Compound; Symmetry; System; Functional; Remark; Result
MgO; Fm-3m; S on O's site, charge +1, spin 1/2, about D2h symmetry, nucleus: O with 6 Mg at 2.11 to 2.18 Å, 2.92 Å from the atom with the most spin, mean of 2 alike; r²SCAN on HSE06 geometries; in a test radical the isotropic part was over 25% off the all-electron value; "isotropic part of the ¹⁷O hyperfine tensor -23.4 MHz; anisotropic ¹⁷O hyperfine coupling constant b (A∥ = a + 2b) -21.5 MHz"
near-interface Ge dangling bond with three Ge back-bonds at GeO2/Ge(110); -; 0.8 Å into the Ge from interface 2, total charge 0, reaction: Ge• + H2 → Ge-H + H; HISS; "one path at one site in one model; the released atom ends up bonded, not free; not checked against measurements"; "relative energy of the initial state (zero: separated neutral dangling bond and H2 gas molecule) 0.30 eV; TS energy referenced to the separated reactants, neutral dangling bond and gas-phase H2 1.58 eV; relative energy of the final state (zero: separated neutral dangling bond and H2 gas molecule) 0.66 eV"
reaction MoCp2Cl2* → MoCpCl2* + (Cp)* on Mo(110) precovered with 3.4 C2H5 per nm²; -; cell cross-section 1.75 nm^2; harmonic transition-state theory on RPBE//rev-vdW-DF2; "an adsorbed state may be short-lived; it may split as it lands; only an estimate, as no saddle converged; may be too fast, as any rise to the separated fragments isn't counted"; "log10 of the forward rate coefficient in s⁻¹ at 200 °C 8.1; log10 of the forward rate coefficient in s⁻¹ at 300 °C 9.1; log10 of the forward rate coefficient in s⁻¹ at 400 °C 9.8"
Si3Ge (P-4m2) doped with thallium to 7.5×10²⁰ cm⁻³ (6.25% of the germanium sites); -; ordered alloy, neutral dopants in a periodic supercell, undoped r2SCAN lattice parameters, without SOC; LAK on r²SCAN geometries; the same calculation in HSE06 missed its lab check; calculated Δ(E_C − E_V) on doping for the host-like band edges -0.179 eV
amorphous In-Ga-Zn oxide (In:Ga:Zn = 2:1:3); -; "O atom (bonded to 2 In and 1 Zn; 3.06 Å from the defect) at an O vacancy holding one H (charge -1; as H on metal; the missing O was bonded to 1 In and 2 Zn; nearest metals Zn at 1.2 Å, In at 1.8 Å, Zn at 2.0 Å, Zn at 3.2 Å and Zn at 3.3 Å)"; LAK on r²SCAN geometries; "such values missed their lab check; a learned potential made the glass; it may ionize in a larger cell; metals trap two of the electrons, and in HSE06 such forms are almost never as stable as charge +1"; ¹⁷O quadrupole coupling C_Q (eQV_zz/h) 4.76 MHz
ZrSiO4; I41/amd; P on Si's site next to Y on Zr's site, charge +1, spin 1/2, about Cs symmetry, nucleus: O with 1 Si at 1.63 Å and 2 Zr at 2.15 to 2.27 Å, 2.72 Å from the atom with the most spin, mean of 2 alike; HSE06 hybrid DFT; -; atomic p spin population ρ_p (PAW sphere) 0.033 electrons
silicon carbide; P63mc, hexagonal; substitutional Cr on the Si site at the C core of the basal 30° Shockley partial dislocation, 4H polytype, Burgers vector 1/3⟨1-100⟩, line along ⟨11-20⟩, glide plane (0001), core structure: glide set, with its core atoms paired along the line, one defect per 12.3 Å of line; r2SCAN meta-GGA; -; "distance between chromium and its closest atom in the bulk, charge 0 1.95 Å; Löwdin charge of Cr in the bulk, charge state 0 1.12 e; Hirshfeld moment on the Cr atom in the bulk crystal (q = 0) 1.94 Bohr magnetons; ΔV_rel (bulk, q = 0) 3.0 Å^3"
iridium; Fm-3m, cubic; freestanding (111) thin film (t = 3.11 nm), 14 atomic planes, ordered array of 7.8 F adatoms per nm² on the upper surface, at 300 K, current flow in the [10-1] direction; r2SCAN meta-GGA; not checked against measurements; "conductance per unit width in the ballistic limit (Fermi energy shifted by -0.2 eV) 58.8 G₀/nm; conductance per unit width in the ballistic limit (Fermi energy shifted by -0.1 eV) 58.9 G₀/nm; conductance per unit width in the ballistic limit (Fermi energy shifted by +0.1 eV) 58.7 G₀/nm; conductance per unit width in the ballistic limit (Fermi energy shifted by +0.2 eV) 57.2 G₀/nm"
α-cristobalite SiO2(101) with 4.9 single silanols per nm²; -; "reaction O-SiHCl2* + NH3 → O-SiCl2(NH2)* + H2 (co-reactant's ligand exchange; following O-H* + SiHCl3 → O-SiHCl2* + HCl; the grafted Si is bonded to one O of the surface), 1.63 nm² cell"; transition-state theory on RPBE//r²SCAN+rVV10; r2SCAN+rVV10 missed its lab check on barriers; "log10 of the reaction rate per free site (s⁻¹) from the gas phase at 1 Torr and 100 °C -15.1; log10 of the reaction rate per free site (s⁻¹) from the gas phase at 1 Torr and 200 °C -11.7; log10 of the reaction rate per free site (s⁻¹) from the gas phase at 1 Torr and 300 °C -9.5; log10 of the reaction rate per free site (s⁻¹) from the gas phase at 1 Torr and 400 °C -8.0"
clean Ru(0001) single-crystal surface; -; ordered monolayer of the thiol C18H38S (R-SH → RS* + ½ H2, R = octadecyl), surface density 4.54 molecules per nm², 2 in each cell; optB88-vdW on rev-vdW-DF2 geometries; not checked against measurements; average reaction energy per adsorbate (uncoated surface and gas as reference, negative = favourable) -4.18 eV
amorphous In-Ga-Zn-O (In:Ga:Zn = 2:1:2); -; "O atom (neighbours Ga at 1.88 Å (which has 4 O), In at 2.06 Å (5 O), In at 2.30 Å (6 O); 2.24 Å from the defect) at an O vacancy (charge +2; the missing O was bonded to 2 In and 1 Ga; nearest metals Ga at 2.0 Å, In at 2.2 Å, In at 2.5 Å, Ga at 3.3 Å and Zn at 3.6 Å), convolved with a 1 eV broadening function, energies calibrated on the observed peak of ZnO"; r²SCAN with a full core hole; "not checked against measurements; a learned potential made the glass; includes a lasting rearrangement of the glass"; "O K-edge absorption cross section at the 1st of 5 peaks 0.73 Mb; O K-edge XAS peak cross-section (peak 2 of 5) 0.83 Mb; σ_peak (O K-edge XAS, peak 3 of 5) 0.76 Mb; σ_peak (O K-edge, peak 4 of 5) 0.53 Mb; σ_peak (O K-edge, peak 5 of 5) 0.36 Mb"
Sn on Cu sites at the coincidence-matched interface of TiN(001) with Al-terminated θ-CuAl2(001); -; 1 solute per 0.72 nm², 1:4 surface unit cell match, twist angle 0°, TiN strain 0.3% and 0.3%; RPBE; "the same calculation in r2SCAN missed its lab check; an idealized interface, with no sites tried inside the TiN"; Rice-Wang strengthening energy per solute atom (positive = strengthening, negative = embrittling), solute remaining on the CuAl2 surface -1.27 eV